Calculated properties

compound & space group & system & theory & remark & result & experiment \\
\hline
PbSi5N8 & R-3m & ε_biax = +4.5% in the (0001) plane & r2SCAN meta-GGA & - & strain-induced change in total energy 71.08 meV atom⁻¹; mean in-plane normal stress in the tension-positive convention 24.82 GPa & - \\
lead metaniobate (PbNb2O6) & R3 & +1.5% (0001) biaxial strain, out-of-plane dimension fixed & DFT (PBEsol) & doubtful & electron effective mass 3.93 mₑ & - \\
CaSO4 & F-43m & +2% uniaxial strain along [111], other dimensions held & PET-MAD-S 1.6 (machine-learned potential) & - & strain-induced change in total energy 1.949 meV atom⁻¹; uniaxial stress σ (positive in tension) 1.195 GPa & - \\
AlTaO4 & C2/m & -2.25% uniaxial strain along [010] & DFT-LDA & - & calculated Eg 4.09 eV & - \\
Ru-Mo compound Ru3Mo & Pmmm & - & DFT (PBEsol) & - & calculated density 11.97 g cm⁻³; mean distance to the closest neighbouring atom 2.660 Å; lattice constant a 2.693 Å; b 3.796 Å; c 5.417 Å; average of the 8 shortest interatomic distances from the Ru site 2.678 Å & - \\
YGaP2 & P-4m2 & - & PET-OMAD-S+D3(BJ) (machine-learned potential) & - & volume per atom 24.3 Å^3/atom & - \\
potassium tetrafluorocobaltate(II) (K2CoF4) & Fmmm & - & MACE-MPA-0 (machine-learned potential) & - & volume per atom 16.5 Å^3/atom & - \\
ordered In0.6Ga0.4As & Cm & - & DFT (PBE) & - & lattice constant a 14.10 Å; b 4.247 Å; c 10.40 Å; calculated density 5.257 g cm⁻³; mean distance to the closest neighbouring atom 2.545 Å; interaxial angle β in the conventional cell 119.5 deg & - \\
ScGe2SbS5 & - & sheet, +1% biaxial strain in its plane & HSE06 hybrid DFT & - & calculated direct band gap 1.184 eV & - \\
Rh-Co compound Rh3Co7 & P3m1 & ε_biax = -2% in the (0001) plane & DFT (PBEsol) & - & magnetization M 1.21 μB per atom & - \\
Sc4YAlN6 (scandium yttrium aluminum nitride) & C2 & - & PET-OMAD-S (machine-learned potential) & - & lowest optical-branch frequency at the BZ center (negative for an imaginary mode) 135.1 1/cm & - \\
Zn3MgS2Se2 & P3m1 & pressure: 8 GPa & PBE+D3(BJ) & - & volume per atom 19.7 Å^3/atom & - \\
Fe-Co-Ni compound FeCoNi & Imm2 & +3% (001) biaxial strain, out-of-plane dimension fixed & DFT-LDA & - & N(E) within ~0.2 eV of EF 1.293 states/eV per atom; mean Fermi velocity ⟨vF⟩ 2.299 10⁵ m/s; spin polarization P close to the Fermi level -73.42 %; largest local spin magnetic moment μ_spin 2.606 Bohr magnetons & - \\
ordered Ga1.5Al0.5O3 & R32 & R32 ordering, 50% unlike pairs & GFN1-xTB (tight binding) & - & volume per atom 10.3 Å^3/atom & - \\
LaH2F & P6/mmm & - & DFT (PBEsol) & - & ΔHf -1.65 eV/atom & - \\
cubic tungstic oxide & - & ε_biax = +1% in the (001) plane & DFT (PBEsol) & doubtful & lowest optical-branch frequency at the BZ center (negative for an imaginary mode) -304.2 1/cm & - \\
Co-Pt-Ni compound Co9PtNi2 & P4/mmm & +4.5% (001) biaxial strain, out-of-plane dimension fixed & PET-OMat-S (machine-learned potential) & - & strain-induced change in total energy 52.83 meV atom⁻¹; mean in-plane normal stress in the tension-positive convention 15.38 GPa & - \\
corundum V2O3 & R-3c & +3% shear strain between [11-20] and [1-100] & DFT (PBE) & - & magnetization M 0.45 μB per atom & - \\
SnZn2GeO6 & R3 & - & PBEsol+U & - & calculated direct band gap 2.016 eV & - \\
Ti-Nb-Cu compound TiNbCu3 & I4mm & - & PET-OMat-S (machine-learned potential) & - & polycrystalline shear modulus in the Voigt-Reuss-Hill approximation 38.34 GPa; Hill-averaged Young's modulus 105.7 GPa; c11 158.5 GPa; c12 147.1 GPa; c13 124.1 GPa; c33 198.6 GPa & - \\
ordered Zr0.5Ti0.5H & Pmmm & ε_biax = +1% in the (010) plane & DFT (PBE) & - & lattice constant a 3.099 Å; b 3.122 Å; c 4.847 Å; calculated density 4.996 g cm⁻³; mean distance to the closest neighbouring atom 1.938 Å; min. Ti–1NN distance 1.902 Å & - \\
niobium indium carbide MAX phase & - & ε_biax = +0.75% in the (11-20) plane & r2SCAN meta-GGA & - & (11-20) out-of-plane strain -0.459 % & - \\
Te3MoO12 & R-3 & - & DFT (PBE) & - & calculated Eg 1.63 eV & - \\
gupeiite (triiron silicide) & - & - & DFT (PBE) & - & magnetization M 1.25 μB per atom & saturation moment per atom 1.15 μB (D0_3, polycrystal, 300 K, MPMS magnetometry) \\